Computed values

Task: estimate the r²SCAN result for KBaBi in F4̄3m, #216.
Answer: bulk modulus 19 GPa

Q: What does SevenNet-0 (machine-learned potential) give for Ta2Mn3Co in R-3m?
A: The bulk modulus is 190 GPa.

Task: estimate the r²SCAN result for Pt₂Cu₇ in Immm, #71.
Answer: bulk modulus 182 GPa

Task: estimate the r²SCAN result for Co₂NiAgAl₄ in Pmm2, #25 (remark: doubtful).
Answer: bulk modulus 154 GPa

Q: What does GGA-PBEsol give for cobalt metaphosphate in P3̄1m, #162 (remark: not the ground state)?
A: The bulk modulus is 203 GPa.

Q: What does PET-OMat-S (machine-learned potential) give for SnCd₃STe₃ in P3m1, #156?
A: The bulk modulus is 30 GPa.

Task: estimate the r²SCAN result for TaAgGa2 in P4/mmm (on the lattice of TaCuGa2).
Answer: bulk modulus 228 GPa

Q: What does PET-MAD-S 1.6 (machine-learned potential) give for CuAgCdPbSe2Te2 in P1?
A: The bulk modulus is 44 GPa.

Task: estimate the GGA-PBEsol result for Mn₆FeInO₂ in Fm3̄m, #225.
Answer: bulk modulus 129 GPa

Task: estimate the SevenNet-l3i5 (machine-learned potential) result for ScLiAlSn in Pmmm (on the lattice of ScAgAlSn).
Answer: bulk modulus 54 GPa

Q: What does SevenNet-0 (machine-learned potential) give for TiRuPtAl in I4̄m2, #119 (remark: doubtful: it relaxed to a cell whose proportions differ from the given one's by over 8%)?
A: The bulk modulus is 200 GPa.

Q: What does GGA-PBEsol give for Au₃Bi₃Te₅Se in Cm, #8 (remark: doubtful: the cells may differ in a second way, such as a distortion that only some of them made, so their differences needn't come from the stated change)?
A: The bulk modulus is 34 GPa.

Q: What does CHGNet 0.3.0 (machine-learned potential) give for Ba2Fe2OSe2Br2 in I4/mmm (remark: doubtful: the cell is unstable against strain in DFT)?
A: The bulk modulus is 48 GPa.

Q: What does MACE-MPA-0 (machine-learned potential) give for Fe₇Ni₃ in C2/m, #12?
A: The bulk modulus is 144 GPa.

Task: estimate the PET-MAD-S 1.6 (machine-learned potential) result for ZrAgGe₂ in P4/nmm, #129.
Answer: bulk modulus 115 GPa

Q: What does PET-MAD-S 1.6 (machine-learned potential) give for RbLiPtF6 in P-31c?
A: The bulk modulus is 29 GPa.

Experiment gives CsCl (phase not stated) a bulk modulus of 18.2 GPa (adiabatic).
Task: estimate the vdW-DF2 result for B1 cesium chloride.
Answer: bulk modulus 23 GPa

Q: What does SevenNet-0+D3(BJ) (machine-learned potential) give for Ca₂InSbO₆ in R3, #146?
A: The bulk modulus is 133 GPa.

Task: estimate the GGA-PBEsol result for YTaO4 in P21.
Answer: bulk modulus 168 GPa

Task: estimate the SevenNet-l3i5 (machine-learned potential) result for Ca₂ZrPt₇P₃ in I4̄m2, #119.
Answer: bulk modulus 149 GPa

Task: estimate the GGA-PBEsol result for TaMoIr₂Co₄ in Amm2, #38.
Answer: bulk modulus 305 GPa

Task: estimate the LDA result for Pb₃HgSSe₃ in Cm, #8.
Answer: bulk modulus 31 GPa

Task: estimate the MACE-MPA-0 (machine-learned potential) result for Cd5Se4Te in I4/mmm.
Answer: bulk modulus 49 GPa

Q: What does vdW-DF2 give for PtAgO₂ in P2/m, #10?
A: The bulk modulus is 106 GPa.

Q: What does PET-OMAD-S (machine-learned potential) give for MgHg₃STe₃ in Pmm2, #25?
A: The bulk modulus is 42 GPa.

Task: estimate the r²SCAN result for LuInO₃ in R3c, #161.
Answer: bulk modulus 167 GPa

Task: estimate the GGA-PBEsol result for Hg₆SSe₂Te₃ in Pmm2, #25.
Answer: bulk modulus 47 GPa

Q: What does GGA-PBEsol give for YWO₄ in Cmmm, #65?
A: The bulk modulus is 193 GPa.

Q: What does MACE-MPA-0 (machine-learned potential) give for Au₅Zn₃ in P4/mmm, #123?
A: The bulk modulus is 123 GPa.

Q: What does rev-vdW-DF2 give for GaBr₂I in C2/m, #12?
A: The bulk modulus is 18 GPa.

Q: What does GGA-PBEsol give for ScAgO₂ in P6₃/mmc, #194?
A: The bulk modulus is 137 GPa.

Q: What does MACE-MPA-0 (machine-learned potential) give for Mn5Ni6Si in Immm?
A: The bulk modulus is 147 GPa.